Calculated properties

* OsO<sub>3</sub>⁻ formation by electron attachment to gas-phase OsO<sub>3</sub>F with loss of a neutral fluorine atom: B2GP-PLYP-D3(BJ)//ωB97X-D3(BJ) (remark: not checked against measurements) thermochemical onset at 0 K 0.28 eV
* the gas-phase dissociative ionization e⁻ + GeF4 → GeF3 + F⁺ + 2 e⁻: r2SCAN-D4//ωB97X-D3(BJ) (remark: not checked against measurements) thermochemical onset at 0 K 22.69 eV
* the gas-phase dissociative ionization e⁻ + AuMe(N2) → Au(N2)⁺ (rearranged) + CH3 + 2 e⁻: CCSD(T)//ωB97X-D3(BJ) (remark: not checked against measurements) thermochemical onset at 0 K 11.31 eV
* dissociative attachment process e + YCl<sub>3</sub>(OH<sub>2</sub>) → Cl⁻ + YCl<sub>2</sub>(OH<sub>2</sub>) in the gas phase: ωB97M-V//ωB97X-D3(BJ) (remark: not checked against measurements) thermochemical onset at 0 K 2.06 eV
* gas-phase ion-pair formation e⁻ + TMDSO → CH3SiHOSiH(CH3)2⁺ (rearranged) + CH3⁻ + e⁻, parent molecule: 1,1,3,3-tetramethyldisiloxane: ωB97M-V//ωB97X-D3(BJ) (remark: not checked against measurements) thermochemical onset at 0 K 10.02 eV
* the gas-phase dissociative ionization e⁻ + TiOF → TiF + O⁺ + 2 e⁻: CCSD(T)//ωB97X-D3(BJ) (remark: not checked against measurements; a large triples correction) thermochemical onset at 0 K 20.53 eV
* gas-phase dissociative electron attachment e⁻ + AlCl2(StBu) → AlCl2⁻ + StBu: B2GP-PLYP-D3(BJ)//ωB97X-D3(BJ) (remark: not checked against measurements) thermochemical onset at 0 K 1.58 eV
* gas-phase dissociative electron attachment e⁻ + MoCp(OH) → MoCp⁻ + OH: ωB97M-V//ωB97X-D3(BJ) (remark: not checked against measurements) thermochemical onset at 0 K 4.40 eV